DFT results

DFT (r2SCAN) gives Fe on Ge's site in zinc-blende GeSi (space group F-43m) (ordered model, charge -1, 1 unpaired electron) (remark: rough, as its electronic state depends on the k-points) an on-site force constant of Fe along the softest direction of 13.4 eV/Å², a Fe self-force constant in the principal direction of intermediate stiffness of 13.4 eV/Å² and an on-site force constant of Fe along the stiffest direction of 16.5 eV/Å².

DFT-PBEsol gives the Fe interstitial in AlN (charge state +1, 3 unpaired electrons) an on-site force constant of Fe along the softest direction of 11.4 eV/Å², a Fe self-force constant in the principal direction of intermediate stiffness of 17.7 eV/Å² and an on-site force constant of Fe along the stiffest direction of 17.7 eV/Å².

hybrid DFT (HSE06) predicts that the Fe interstitial in ZnInGaO4 (space group R3m, no. 160) (ordered approximant, q = +3 defect with 5 unpaired e⁻) has an on-site force constant of Fe along the softest direction of 12.9 eV/Å², a Fe self-force constant in the principal direction of intermediate stiffness of 15.6 eV/Å² and an on-site force constant of Fe along the stiffest direction of 15.9 eV/Å².

DFT (r2SCAN) predicts that the Fe interstitial in Ge (charge state +1, 3 unpaired electrons) (remark: rough, as its electronic state depends on the k-points; rough, as an atom is too loosely held to be harmonic) has an on-site force constant of Fe along the softest direction of 2.4 eV/Å², a Fe self-force constant in the principal direction of intermediate stiffness of 2.6 eV/Å² and an on-site force constant of Fe along the stiffest direction of 5.9 eV/Å².

DFT (r2SCAN) gives the Fe interstitial in zinc-blende SiC (defect charge of +2) a diagonal element of the isotropic on-site force-constant matrix of Fe of 33.6 eV/Å².

DFT-PBEsol gives the Fe interstitial in rutile SnO2 (charge state +3, 5 unpaired electrons) (remark: rough, as an atom is too loosely held to be harmonic) an on-site force constant of Fe along the softest direction of 4.9 eV/Å², a Fe self-force constant in the principal direction of intermediate stiffness of 11.5 eV/Å² and an on-site force constant of Fe along the stiffest direction of 30.2 eV/Å².

hybrid DFT (HSE06) predicts that a substitutional Fe impurity at the Ga site in GaN (charge state +1, 4 unpaired electrons) (remark: its small supercell probably lowers the symmetry; from a small supercell, whose images affect the defect strongly) has an on-site force constant of Fe along the softest direction of 17.1 eV/Å², a Fe self-force constant in the principal direction of intermediate stiffness of 18.9 eV/Å² and an on-site force constant of Fe along the stiffest direction of 20.4 eV/Å².

DFT-PBEsol predicts that a substitutional Fe impurity at the Si site in β-Si3N4 (space group P63/m, no. 176) (charge state -1, 5 unpaired electrons) (remark: its small supercell probably lowers the symmetry) has an on-site force constant of Fe along the softest direction of 18.8 eV/Å², a Fe self-force constant in the principal direction of intermediate stiffness of 21.6 eV/Å² and an on-site force constant of Fe along the stiffest direction of 25.7 eV/Å².

DFT-PBEsol gives a substitutional Fe impurity at the Ga site in GaAs (charge state 0, 5 unpaired spins) (remark: its small supercell probably lowers the symmetry) an on-site force constant of Fe along the softest direction of 9.3 eV/Å², a Fe self-force constant in the principal direction of intermediate stiffness of 9.4 eV/Å² and an on-site force constant of Fe along the stiffest direction of 9.4 eV/Å².

DFT-PBEsol gives Fe on In's site in bixbyite In2O3 (space group Ia-3) (S6-symmetric In site, charge +2, 3 unpaired electrons) an on-site force constant of Fe along the softest direction of 16.5 eV/Å², a Fe self-force constant in the principal direction of intermediate stiffness of 21.7 eV/Å² and an on-site force constant of Fe along the stiffest direction of 21.7 eV/Å².

DFT (r2SCAN) predicts that interstitial Fe in C (space group Fd-3m) (charge +1, 1 unpaired electron) has an on-site force constant of Fe along the softest direction of 43.5 eV/Å², a Fe self-force constant in the principal direction of intermediate stiffness of 49.2 eV/Å² and an on-site force constant of Fe along the stiffest direction of 71.2 eV/Å².

hybrid DFT (HSE06) predicts that a substitutional Fe impurity at the In site in InAs (charge state 0, 5 unpaired spins) (remark: one k-point may split these falsely by several percent) has an on-site force constant of Fe along the softest direction of 7.5 eV/Å², a Fe self-force constant in the principal direction of intermediate stiffness of 7.5 eV/Å² and an on-site force constant of Fe along the stiffest direction of 7.8 eV/Å².